First-principles data

[r2SCAN+rVV10] amorphous silicon oxyfluoride (SiOF) whose F atomic fraction is 7% (represented by Si36F8O68), reaction Si-O + H2S → Si-SH + H-O of one molecule with one Si-O bond, initial adsorbate-free structure, one representative bond, r = 1.61 Å, attacked atom Si (neighbors O ×4), leaving atom O (neighbors Si ×2, bond angle 168°) (remark: the glass is a bond-switching model): Bader charge of the attacked Si = 3.28 e, Bader charge of the leaving O = -1.63 e
[rev-vdW-DF2//r2SCAN+rVV10] S-adsorbed Ag(111) (θ = 3.5 S/nm², initially adsorbate-free surface), reaction H2S(g) → S(surface) + H2(g), A = 0.86 nm² per surface cell (remark: r2SCAN+rVV10 missed its lab check): mean reaction energy (from zero up to this coverage) = -0.46 eV
[HSE06 on r2SCAN geometries] amorphous ternary oxide containing gallium and zinc in a mole ratio of 1 to 5, O atom (bonded to 4 Zn at 1.90 to 1.97 Å), defect-free, melt-quenched sample 5 (remark: such values missed their lab check; a learned potential made the glass): quadrupole coupling C_Q of ¹⁷O = -1.63 MHz
[transition-state theory on PBEsol] a single Bi adatom at an A step (with a square microfacet) of Rh(111) (remark: the same calculation in r2SCAN+rVV10 missed its lab check on barriers): rate per path of descending the step by a hop (25 °C) = 950 s⁻¹, rate per path of descending the step by a hop (100 °C) = 65000 s⁻¹, rate per path of descending the step by a hop (250 °C) = 8e+06 s⁻¹, rate per path of descending the step by a hop (400 °C) = 1.1e+08 s⁻¹
[DFT-r2SCAN] F_i in low-density a-InGaZnO4 (ρ = 5.53 g/cm³), charge state -1, F⁻ ion bound to one Zn at 2.00 Å and one In at 2.06 Å (remark: a learned potential made the glass): highest harmonic wavenumber of the defect's atoms, with the host held = 412 cm-1, Bader charge of that F = -0.76 e
[r2SCAN+rVV10//rev-vdW-DF2] the reaction SiF3N(CH3)2* → N(CH3)2* + SiF3* on Si-terminated ZrSi2(021) (axes c < a < b) (remark: the same calculation in rev-vdW-DF2 missed its lab check; DFT didn't follow the whole path): activation barrier from the adsorbed reactant = 0.42 eV, energy of the transition state relative to the gas-phase reactant = -0.11 eV
[ωB97M-V//r2SCAN+rVV10] bulk MnCl2 (R-3m), etch reaction MnCl2(s) + PF3(g) → MnCl2(PF3)(g) (remark: only r2SCAN+rVV10 has a lab check's verdict): overall reaction energy per atom removed = 2.21 eV
[DFT-r2SCAN] hexagonal boron nitride (P6_3mc, No. 186), wurtzite, (0001)[2-1-10] shear, all other stress components relaxed: true shear stress (at 1.4% shear strain) = 4.89 GPa, true shear stress (at 3.5% shear strain) = 12.2 GPa, true shear stress (at 7% shear strain) = 24.1 GPa, true shear stress (at 10.5% shear strain) = 35.4 GPa, true shear stress (at 14% shear strain) = 45.9 GPa, true shear stress (at 17.5% shear strain) = 55.2 GPa
[r2SCAN+rVV10] bare Si(111), with adatoms and rest atoms (2×2), C atom (in CH3; bonded to 3 H, and to Si of the surface) of reacted GaMe3 (split into C2H6Ga (on Si) and CH3 (on Si)), surface concentration Γ = 0.65 nm⁻² (remark: the real surface's full reconstruction is left out; other products may be lower): bond length C-H = 1.09 Å, bond length C-Si (to the surface) = 1.88 Å, height above the adsorbate-free surface's top heavy atom = 2.1 Å
[LC-ωPBE-D3(BJ)/SMD//B3LYP-D4] hydrolysis of Si(CH2Cl)(CH3)2-OSiH3 at the Si-O bond by H2O in water (cluster model of a silylated oxide or low-k film), associative reaction in pure water with 3 more waters included explicitly (remark: this method missed its lab check): Gibbs energy of the reactant complex relative to the separated reactants (25 °C) = 22.7 kJ/mol, Gibbs energy of the first transition state relative to the separated reactants (Si-O forms, 25 °C) = 130.5 kJ/mol, Gibbs energy of the first intermediate relative to the separated reactants (adduct, 25 °C) = 127.3 kJ/mol, Gibbs energy of the second intermediate relative to the separated reactants (adduct, 25 °C) = 137.0 kJ/mol, Gibbs energy of the third transition state relative to the separated reactants (Si-O breaks and 2 H transfers, 25 °C) = 136.5 kJ/mol, Gibbs energy of the product complex relative to the separated reactants (25 °C) = 32.5 kJ/mol
[LAK on r2SCAN geometries] a-In–Ga–Zn–O with cation ratio In:Ga:Zn = 1:4:1, O atom (bonded to 1 In and 2 Ga; 3.93 Å from the defect) at an O vacancy (charge 0; the missing O was bonded to 1 In, 1 Ga and 1 Zn; nearest metals Ga at 1.5 Å, In at 1.8 Å, Zn at 2.5 Å, Ga at 3.3 Å and Ga at 3.5 Å) (remark: such values missed their lab check; a learned potential made the glass): quadrupole coupling C_Q of ¹⁷O = 3.59 MHz
[r2SCAN+rVV10] sulfur on the oxygen site near the a-HfO2/1L-MoS2 interface, 0.9 Å into the amorphous HfO2 from interface 2, at a site bonded to 3 Hf, Fermi level at the VBM of monolayer MoS2, against orthorhombic S8 and O2 molecules (remark: one site in one model; includes a wider rearrangement of the stack; not converged with the cell's size; not checked against measurements): formation energy (charge +4) = -0.46 eV, formation energy (charge +3) = 0.66 eV